First-principles data

rev-vdW-DF2 gives splitting of Al(C2H5)3Cl* into Al(C2H5)2Cl* + C2H5* on the mixed aluminum/scandium-terminated Al3Sc(111) surface (remark: this method missed its lab check) an activation barrier from the adsorbed reactant of 0.43 eV.